We ran r²SCAN+rVV10 on Ga-doped tetragonal (P42/nmc) ZrO2 with Ga on 12.5% of cation sites and compensating vacancies on 3.12% of O sites (coherent with the (001) plane of the polar phase at -2% biaxial strain, in its own most stable orientation, one SQS supercell (Zr28Ga4O62)) (remark: this method missed its lab check; the tetragonal cell is distorted, and is tetragonal only on average) and found that its average low-frequency dielectric constant at constant strain is 28.0, its static εr normal to the film (constant strain, C4 axis along the film normal) is 24.5, its smallest principal component of the clamped static dielectric tensor is 24.4, its intermediate principal static κ at fixed strain is 28.1 and its maximum principal value of the clamped static dielectric tensor (constant strain) is 31.5.
When Sn at a substitutional site paired with a lattice vacancy in diamond cubic silicon (paramagnetic S = 1/2 center, net charge +1, roughly C2h geometry) is calculated with DD-PBE0 on HSE06 geometries (remark: sensitive to the k-mesh), the total spin-up minus spin-down population of the Si atoms is 1.00 electrons and the total spin-up minus spin-down population of the Sn atoms is 0.00 electrons.
We ran harmonic transition-state theory on optB88-vdW//rev-vdW-DF2 on the reaction CoCl* → Co* + Cl* on Si-terminated CoSi2(111) precovered with 2.7 Co per nm² (A = 1.12 nm²) (remark: the same calculation in rev-vdW-DF2 missed its lab check on clean surfaces' barriers; the program warned about an electronic state) and found that its log10 of the forward rate coefficient in s⁻¹ at 200 °C is 11.6, its log10 of the forward rate coefficient in s⁻¹ at 300 °C is 11.7, its log10 of the forward rate coefficient in s⁻¹ at 400 °C is 11.9 and its lg(k_rev/s⁻¹) at 300 °C, site-normalised, unit coverages is 12.1.
When the reaction CO* → C* + O* on N-terminated ε-TaN(10-11) is calculated with harmonic transition-state theory on r²SCAN+rVV10//rev-vdW-DF2 (remark: the same calculation in rev-vdW-DF2 missed its lab check on barriers), the log10 of the forward rate coefficient in s⁻¹ at 200 °C is 6.2, the log10 of the forward rate coefficient in s⁻¹ at 300 °C is 7.4, the log10 of the forward rate coefficient in s⁻¹ at 400 °C is 8.2, the lg(k_rev/s⁻¹) at 300 °C, site-normalised, unit coverages is -5.5 and the log10 of the reactive sticking probability at 300 °C is 0.0.
When a vacancy on the O sublattice of β-gallia (#12) (threefold (two tetrahedral Ga neighbors) O site, neutral) is calculated with hybrid DFT (HSE06) (remark: a lower structure may have been missed; this charge state may not be the stable one), the radial distance r from the vacancy site to each of the 2 nearest Ga atoms is 1.61 Å and the 3rd shortest vacancy–Ga distance is 2.09 Å.
We ran scalar-relativistic MP2 on the Ca + Ca system (two neutral atoms in free space) (lowest electronic state found, relative to the separated-atom limit) (remark: not checked against measurements) and found that its interaction energy at a separation of 1.2 Å is 47.36 eV, its interaction energy at a separation of 1.3 Å is 34.14 eV, its interaction energy at a separation of 1.4 Å is 24.88 eV, its interaction energy at a separation of 1.5 Å is 18.46 eV, its interaction energy at a separation of 1.8 Å is 8.381 eV and its interaction energy at a separation of 2 Å is 5.600 eV.
When the gas-phase reaction TiCl(OH)3 → Ti(OH)3 + Cl is calculated with PBE0-D3(BJ), the DH_298 (bond dissociation enthalpy) is 407.0 kJ mol⁻¹ and the ΔrS(298 K, 1 bar) is 136 J/(mol K).
We ran r²SCAN+rVV10 with HSE06 band edges on a W interstitial defect in rhombohedral antimony tritelluride (#166) (best-case growth conditions for incorporation, μ_W = 0 eV with the elemental standard state as zero) (remark: an unsure finite-size correction; a lower state may be missing; not checked against measurements) and found that its formation energy at the VBM for charge state +4 is 2.89 eV, its formation energy at the VBM for charge state +2 is 2.64 eV and its E_form (EF at midgap) is 3.07 eV.
When the gas-phase reaction Ni(CO)3(thf) → Ni(CO)3 + THF (thf: tetrahydrofuran) is calculated with ωB97M-V//PBE0-D3(BJ) (remark: this method missed its lab check), the DH_298 (bond dissociation enthalpy) is 33.9 kJ mol⁻¹, the reaction free energy at 298 K and 1 bar is -11 kJ mol⁻¹, the reaction free energy at 500 K and 1 bar is -44 kJ mol⁻¹ and the reaction free energy at 700 K and 1 bar is -77 kJ mol⁻¹.
When a free-standing [110] nanowire (d = 0.94 nm) of nickel monoaluminide (#221) (Al12Ni12 per period, 24 atoms in total) is calculated with DFT (r2SCAN), the g(EF), electronic density of states per atom at the Fermi level is 0.485 states/(eV atom).
When Al in place of Hf at the 180° domain wall on (010) in polar orthorhombic (Pca21) Hf0.5Zr0.5O2 (with the tetragonal pattern kept and the polar layers in register, cations ordered in planes that alternate along c, charge -1, defect at (0, 0, 0) of the non-polar parent's cell, one defect per 53 Å² of wall, wall moving with oxygen staying in its cation tetrahedron) is calculated with LDA on r²SCAN+rVV10 geometries (remark: not checked against measurements; the wall slides freely from some places; uncorrected for its images' field, which can attract the wall), the Ea for domain-wall motion past the defect (overall, easy direction) is 0.507 eV and the ΔE_barrier for the DW to pass the defect, overall, harder direction is 0.507 eV.
When a free-standing ZrO2 slab (parent phase: polar orthorhombic Pca21, orientation: (101), cation layers: 8) (polar axis [001], F-substituted surfaces, 3 O per 37 Å² on each face exchanged for 2 F apiece) is calculated with r²SCAN+rVV10 (remark: not checked against measurements; it may have no barrier to the lower form; only metastable), the E_vac at the face with positive polarisation charge referenced to E_vac at the face with negative polarisation charge is -1.05 eV and the ionisation potential shift relative to the clean slab (measured from the bulk valence band maximum, averaged over the two faces) is 2.58 eV.
We ran r²SCAN+rVV10 on the reaction MoF6 → MoF6* (between the inhibitors) at a full inhibitor layer of aniline (bound by aniline → C6H6N* + ½ H2; 4.5 per nm²), less one molecule per cell, on bare TiN(100) surface (supercell area of 1.78 nm²) (remark: not checked against measurements) and found that its reaction energy with the products still adsorbed, referenced to the separated reactants is -4.78 eV.
When a Mn-on-Si substitution in β-silicon nitride (#176) (charge -2, spin 5/2, about Cs symmetry, nucleus: Si with 4 N at 1.65 to 1.76 Å, 3.13 Å from the atom with the most spin, mean of 2 alike) is calculated with DD-PBE0 on HSE06 geometries (remark: the isotropic part lacks core polarization), the isotropic HFCC of ²⁹Si is -3.64 MHz and the b(²⁹Si) (A∥ = a + 2b) is -0.48 MHz.
We ran r²SCAN on HSE06 geometries on an O self-interstitial in bixbyite indium sesquioxide (charge -1, spin 1/2, about C1 symmetry, nucleus: In with 7 O at 2.14 to 2.38 Å, 2.38 Å from the atom with the most spin) (remark: this charge is never the stable one) and found that its quadrupolar coupling constant CQ of ¹¹⁵In is 156 MHz and its integrated spin magnetization in the atom's Voronoi volume is 0.001 electrons.
We ran ωB97M-V//ωB97X-D3(BJ) on O loss from WO(NH2)2⁺ to give W(NH2)2⁺ in the gas phase (remark: not checked against measurements) and found that its 0 K dissociation energy is 7.30 eV.
We ran r²SCAN + T-matrix and Boltzmann transport on Gd on Al's site in wurtzite AlN (P63mc) (neutral, 1e20 defects/cm³) (remark: this method missed its lab check) and found that its κ_lat perpendicular to c at 300 K is 112 W/m-K and its c-axis lattice thermal conductivity κL at 300 K is 116 W/m-K.
We ran B2GP-PLYP-D3(BJ)//ωB97X-D3(BJ) on the gas-phase dissociative electron attachment e⁻ + Zn(OiPr) → Zn + OiPr⁻ (remark: not checked against measurements) and found that its thermodynamic energy threshold E_thr at 0 K is -0.44 eV.
When Zr on Al's site in Al7BN8 (Cm) (an ordered alloy, on the 4b site with 4 N neighbours at a mean 1.90 Å) is calculated with r²SCAN with HSE06 band edges (remark: this method missed its lab check), the highest stable charge state is 1 e and the minimum stable charge q_min is -1 e.
When the O-S pair (interstitial O and S on Cu's site) in Cu (Fm-3m) (108-site supercell, 3.85 Å apart, sharing 1 host neighbour, O beside 6 Cu) is calculated with DFT (r2SCAN), the excess relaxation volume of the pair over the two separated defects combined is 0.2 Å^3, the maximum host-atom displacement is 0.25 Å, the partial charge on oxygen from Bader analysis is -1.14 e, the shortest O-Cu interatomic distance is 1.94 Å, the partial charge on sulfur from Bader analysis is -0.75 e and the shortest S-Cu interatomic distance is 2.41 Å.
We ran RPBE//r²SCAN+rVV10 on the reaction Al(C2H5)3* → Al vacancy + Al(C2H5)3(g) at a top Al atom (originally bonded to 4 F and 2 O) on amorphous AlOF (in a rebuilt form of the surface, 1.39 nm² cell) (remark: not checked against measurements; a state may be metastable; one site of one small amorphous model) and found that its etch product desorption energy is 0.07 eV.
We ran scalar-relativistic MP2 on a single gas-phase pair of neutral Ca and Lu atoms (lowest electronic state found, relative to the separated-atom limit) (remark: not checked against measurements) and found that its interaction energy at a separation of 1.6 Å is 14.01 eV, its interaction energy at a separation of 1.8 Å is 7.520 eV, its interaction energy at a separation of 2 Å is 4.219 eV, its interaction energy at a separation of 2.6 Å is 1.221 eV and its interaction energy at a separation of 2.8 Å is 0.840 eV.
When a perovskite cell of 8 SrTiO3 units with co-substitution of 2 Sr by La and 2 Ti by Ga (one quasi-random cell, stress-free, space group Amm2, pseudocubic axes a ≤ b ≤ c, single domain at 0 K and fixed strain) is calculated with r²SCAN+rVV10 with PBEsol's Born charges and ε∞ (remark: this method missed its lab check; a very soft mode makes the permittivity uncertain along one axis; functionals disagree over twofold along one direction; functionals disagree on whether it's polar; the cell is polar, so this may be a frozen ferroelectric's response; its symmetry isn't settled; omits the quantum motion that keeps real SrTiO3 non-polar), the average static permittivity ⟨εs⟩ is 1170, the static k-value in the a direction is 3170, the static dielectric constant along b is 176 and the c-axis static κ is 176.
We ran rev-vdW-DF2 on H2O(ads) → OH(ads) + H(ads) on acetylacetonate-covered Ru(10-15) (1.8 ligands/nm²) (1.69 nm² cell, acac: acetylacetonate) (remark: this method missed its lab check on clean surfaces' barriers; the barrier may be far too high, as the path may not begin at the reactant's lowest pose; any barrier to entering the layer is left out) and found that its ETS − E(gas-phase reactant) is -0.09 eV.
When a Hf-on-Al substitution in magnesium aluminum oxide spinel (#227) is calculated with hybrid DFT (HSE06), the Hf–O nearest-neighbour bond length for charge +1 is 2.06 Å, the Hf displacement from the ideal lattice site, charge state +1 is 0.00 Å, the Hf–O nearest-neighbour bond length for charge 0 is 2.07 Å, the Hf displacement from the ideal lattice site, charge state 0 is 0.01 Å, the Hf–O nearest-neighbour bond length for charge -1 is 2.13 Å and the Hf displacement from the ideal lattice site, charge state -1 is 0.26 Å.
We ran r²SCAN with HSE06 band edges on an Ar interstitial defect in zinc-blende gallium(III) arsenide (each chemical potential set to the energy per atom of the pure element) (remark: a lower state may be missing; not checked against measurements) and found that its E_form (EF at midgap) is 4.79 eV and its preferred defect charge q with the electron chemical potential at mid-gap is 0.00 e.
When the gas-phase reaction SnMe3(NHMe) → SnMe3 + NHMe is calculated with PBE0-D3(BJ) (remark: not checked against measurements), the DH_298 (bond dissociation enthalpy) is 275.9 kJ mol⁻¹ and the ΔrS(298 K, 1 bar) is 163 J/(mol K).
When a Co interstitial defect in zinc telluride (#216) is calculated with DD-RSH-CAM (remark: a lower state may be missing; this method missed its lab check on levels), the ZPL (e⁻ capture at q = +2) is 2.50 eV, the E_rel (e⁻ capture at q = +2) is 0.71 eV, the vertical emission energy for radiative electron capture by the +2 state is 1.78 eV and the spectral width of the emission at T = 300 K (e⁻ capture, initial q = +2) is 0.46 eV.
When an O atom (bonded to 2 In, 1 Ga and 1 Zn; 3.27 Å from the defect) at interstitial H (charge -1; as H on metal; nearest metals Ga at 1.6 Å, Zn at 2.3 Å, Zn at 2.5 Å, In at 3.1 Å and Ga at 3.1 Å) in a-InGaZnO4 (cooling rate 270 K/ps) is calculated with LAK on r²SCAN geometries (remark: such values missed their lab check; a learned potential made the glass; usually not the lowest form at this charge; the sign means little, as η is near 1), the nuclear quadrupole coupling constant C_Q of ¹⁷O is 2.31 MHz.
When one triplet O2 molecule in amorphous organosilica (SiCOH) with a quarter of its siloxane linkages replaced by Si-CH2-Si (represented by Si32C16O48H32) (most favorable site in one cell, center to nearest glass atom 2.33 Å before insertion, shortest contact after insertion 2.52 Å for O–H) is calculated with rev-vdW-DF2 on r²SCAN+rVV10 geometries (remark: not checked against measurements; the glass is a bond-switching model; the search can miss sites where the gas takes an electron or reacts), the solution energy (relative to the free gas, negative if bound) is -0.19 eV.
When a dangling bond of Si3≡Si• type near the Si(001)/Al2O3 interface (depth 0.6 Å in the Si, lower (001) face against Al2O3, interface 2) is calculated with hybrid DFT (HSE06) (remark: one site in one model; this method failed its lab check), the Et − Ev (+1/0), Si is 0.02 eV and the Et − Ev (0/-1), Si is 0.76 eV.
We ran CCSD(T)//ωB97X-D3(BJ) on dissociative ionization of gaseous CH3OO to O2⁺ + CH3 + 2e⁻ by electron impact (parent molecule: methylperoxyl radical) (remark: not checked against measurements) and found that its thermodynamic energy threshold E_thr at 0 K is 13.32 eV.